{"compound": "HgInPS", "space_group": "R3m", "system": "using the HgInPSe cell parameters", "method": "PET-OMat-S (machine-learned potential)", "bulk modulus B0 [GPa]": 38}